First-principles data

- Pca2₁ HfO₂ with 6.25% Sn on the cation sites, (001) film at +2% biaxial strain, one quasi-random Hf30Sn2O64 cell: r2SCAN+rVV10 theoretical density 10.060 g/cc, effective frequency of the polar phonons 285 cm-1
- tetragonal ZrO₂:Sn (P42/nmc, Sn at 25% of cations), stress-free, one quasi-random Zr24Sn8O64 cell: r2SCAN+rVV10 (remark: the tetragonal cell is distorted, and is tetragonal only on average) theoretical density 6.317 g/cc, effective frequency of the polar phonons 207 cm-1
- P21/c monoclinic phase of ZrO₂ with C dopants occupying 12.5% of cation sites, stress-free, one quasi-random Zr28C4O64 cell: r2SCAN+rVV10 theoretical density 5.317 g/cc, effective frequency of the polar phonons 373 cm-1
- monoclinic (P21/c) ZrO2 with Sr on 6.25% of the cation sites and compensating vacancies on 3.12% of the O sites, clamped to the polar phase's (001) plane at -2% biaxial strain, in its own lowest orientation, one quasi-random Zr30Sr2O62 cell: r2SCAN+rVV10 theoretical density 5.855 g/cc, effective frequency of the polar phonons 338 cm-1
- Al-doped monoclinic HfO₂ (P21/c) with Al on 12.5% of cation sites and charge-compensating vacancies on 3.12% of O sites, clamped to the polar phase's (001) plane at +2% biaxial strain, in its own lowest orientation, one quasi-random Hf28Al4O62 cell: r2SCAN+rVV10 theoretical density 9.344 g/cc, effective frequency of the polar phonons 334 cm-1
- P42/nmc ZrO₂ containing 12.5 cation% Y, 6.25 cation% Ce and compensating vacancies on 3.12% of O sites, stress-free, one quasi-random Zr26Y4Ce2O62 cell: r2SCAN+rVV10 (remark: the tetragonal cell is distorted, and is tetragonal only on average) theoretical density 6.045 g/cc, effective frequency of the polar phonons 252 cm-1
- Pca2₁ Hf₀.₅Zr₀.₅O₂ with 12.5% Y on cation sites, compensated by vacancies on 3.12% of O sites, (001) film at +2% biaxial strain, one quasi-random Hf14Zr14Y4O62 cell: r2SCAN+rVV10 theoretical density 7.561 g/cc, effective frequency of the polar phonons 273 cm-1
- Co-doped monoclinic HfO₂ (P21/c) with Co on 6.25% of cation sites and charge-compensating vacancies on 3.12% of O sites, stress-free, one quasi-random Hf30Co2O62 cell: r2SCAN+rVV10 theoretical density 9.817 g/cc, effective frequency of the polar phonons 345 cm-1
- polar orthorhombic (Pca21) HfO2 with Al on 6.25% of the cation sites, Y on 6.25% of the cation sites and compensating vacancies on 3.12% of the O sites, stress-free, one quasi-random Hf28Al2Y2O62 cell: r2SCAN+rVV10 (remark: the polar phase is strongly distorted) theoretical density 9.743 g/cc, effective frequency of the polar phonons 261 cm-1
- solid Al(hfac)3, molecular crystal, space group P21/c, 4 formula units per primitive cell, hypothetical packing copied from the Cr analogue: rev-vdW-DF2 density ρ 2.020 g/cc, lattice parameter along the unique axis 12.875 Å, lowest optical phonon frequency at Γ 12 cm-1
- solid C9H27ClSi4 (SMILES C[Si](C)(C)[Si](Cl)([Si](C)(C)C)[Si](C)(C)C), molecular crystal, space group Pa-3, 8 formula units per primitive cell: rev-vdW-DF2 density ρ 1.066 g/cc, lattice constant 15.222 Å
- solid Ti(C18H15As)Cl4 (C18H15As has SMILES c1ccc([As](c2ccccc2)c2ccccc2)cc1), molecular crystal, space group P21/c, 4 formula units per primitive cell: rev-vdW-DF2 density ρ 1.657 g/cc, lattice parameter along the unique axis 11.362 Å
- tetragonal (P42/nmc) ZrO2 with Sn on 6.25% of the cation sites, stress-free, one quasi-random Zr30Sn2O64 cell: r2SCAN+rVV10 theoretical density 6.157 g/cc, effective frequency of the polar phonons 198 cm-1
- P21/c monoclinic phase of ZrO₂ with Ti dopants occupying 12.5% of cation sites, clamped to the polar phase's (001) plane at -2% biaxial strain, in its own lowest orientation, one quasi-random Zr28Ti4O64 cell: r2SCAN+rVV10 theoretical density 5.861 g/cc, effective frequency of the polar phonons 353 cm-1
- wurtzite GaN with Er on 8.33% of the cation sites, stress-free, one quasi-random Ga44Er4N48 cell: r2SCAN+rVV10 theoretical density 6.491 g/cc, effective polar phonon frequency perpendicular to c 539 cm-1, effective IR-active phonon frequency for E ∥ c 502 cm-1
- structurally amorphous Ta₂Si, melt-quenched: PBEsol (remark: a learned potential made the glass) mass density ρ 13.2 g/cc, volume change from the I4/mcm crystal with as many atoms (uncertain by 0.5 points or more) 3.7 %
- tetragonal Hf₀.₅Zr₀.₅O₂:Si (P42/nmc, Si at 6.25% of cations), clamped to the polar phase's (111) plane at -2% biaxial strain, in its own lowest orientation, one quasi-random Hf15Zr15Si2O64 cell: r2SCAN+rVV10 (remark: the tetragonal cell is distorted, and is tetragonal only on average) theoretical density 7.979 g/cc, effective frequency of the polar phonons 265 cm-1
- Pca2₁ Hf₀.₅Zr₀.₅O₂ with 6.25% Sc on cation sites, compensated by vacancies on 1.56% of O sites, (001) film at +2% biaxial strain, one quasi-random Hf15Zr15Sc2O63 cell: r2SCAN+rVV10 theoretical density 7.746 g/cc, effective frequency of the polar phonons 287 cm-1
- lanthanum-doped tetragonal Hf₀.₅Zr₀.₅O₂ (space group P42/nmc) with La on 12.5% of its cation sites and compensating vacancies on 3.12% of its O sites, stress-free, one quasi-random Hf14Zr14La4O62 cell: r2SCAN+rVV10 (remark: the tetragonal cell is distorted, and is tetragonal only on average) theoretical density 8.006 g/cc, effective frequency of the polar phonons 240 cm-1
- Pca21-phase ZrO₂ doped with 3.12% La and 3.12% Y (cation-site basis) and containing 1.56% compensating O vacancies (O-site basis), stress-free, one quasi-random Zr30LaYO63 cell: r2SCAN+rVV10 theoretical density 6.005 g/cc, effective frequency of the polar phonons 297 cm-1
- solid Zn(hmds)2, molecular crystal, space group P21/c, 4 formula units per primitive cell: rev-vdW-DF2 density ρ 1.176 g/cc, lattice parameter along the unique axis 16.998 Å, lowest optical phonon frequency at Γ 19 cm-1
- indium-doped wurtzite AlN (8.33% of cation sites), stress-free, one quasi-random Al44In4N48 cell: r2SCAN+rVV10 theoretical density 3.735 g/cc, effective polar phonon frequency perpendicular to c 655 cm-1, effective IR-active phonon frequency for E ∥ c 602 cm-1
- indium-doped wurtzite Zn₀.₆₇Mg₀.₃₃O (8.33% of the cation sites) with 4.17% compensating cation vacancies, stress-free, one quasi-random Zn26Mg16In4O48 cell: r2SCAN+rVV10 theoretical density 4.848 g/cc, effective polar phonon frequency perpendicular to c 435 cm-1, effective IR-active phonon frequency for E ∥ c 307 cm-1
- (Zn, Hf)-codoped w-Al₀.₇₅Sc₀.₂₅N with Zn on 8.33% and Hf on 8.33% of cation sites, stress-free, one quasi-random Al28Sc12Hf4Zn4N48 cell: r2SCAN+rVV10 theoretical density 4.349 g/cc, effective polar phonon frequency perpendicular to c 591 cm-1, effective IR-active phonon frequency for E ∥ c 469 cm-1
- solid Ga(C5H6ClO2)3 (C5H6ClO2 has SMILES CC(=O)C(Cl)=C(C)[O-]), molecular crystal, space group C2/c, 2 formula units per primitive cell, hypothetical packing copied from the Al analogue: rev-vdW-DF2 density ρ 1.698 g/cc, lattice parameter along the unique axis 9.858 Å
- Pca2₁ Hf₀.₅Zr₀.₅O₂ with 12.5% Sc on cation sites, compensated by vacancies on 3.12% of O sites, (001) film at +2% biaxial strain, one quasi-random Hf14Zr14Sc4O62 cell: r2SCAN+rVV10 theoretical density 7.463 g/cc, effective frequency of the polar phonons 269 cm-1
- wurtzite-structure GaN, (0001) film at -3% biaxial strain: r2SCAN+rVV10 theoretical density 6.440 g/cc, effective polar phonon frequency perpendicular to c 598 cm-1, effective IR-active phonon frequency for E ∥ c 570 cm-1
- boron-doped wurtzite GaN (4.17% of cation sites), (0001) film at -2% biaxial strain, one quasi-random Ga46B2N48 cell: r2SCAN+rVV10 theoretical density 6.306 g/cc, effective polar phonon frequency perpendicular to c 592 cm-1, effective IR-active phonon frequency for E ∥ c 561 cm-1
- solid Sr(thd)2(thf)4, molecular crystal, space group C2/c, 2 formula units per primitive cell: rev-vdW-DF2 density ρ 1.237 g/cc, lattice parameter along the unique axis 9.492 Å
- monoclinic (P21/c) ZrO2 with Gd on 12.5% of the cation sites, Ti on 6.25% of the cation sites and compensating vacancies on 3.12% of the O sites, stress-free, one quasi-random Zr26Gd4Ti2O62 cell: r2SCAN+rVV10 theoretical density 5.985 g/cc, effective frequency of the polar phonons 322 cm-1
- Pca2₁ HfO₂ with 6.25% Sn on the cation sites, stress-free, one quasi-random Hf30Sn2O64 cell: r2SCAN+rVV10 theoretical density 10.366 g/cc, effective frequency of the polar phonons 310 cm-1
- boron-doped wurtzite GaN (16.7% of cation sites), (0001) film at -1% biaxial strain, one quasi-random Ga40B8N48 cell: r2SCAN+rVV10 theoretical density 6.057 g/cc, effective polar phonon frequency perpendicular to c 603 cm-1, effective IR-active phonon frequency for E ∥ c 539 cm-1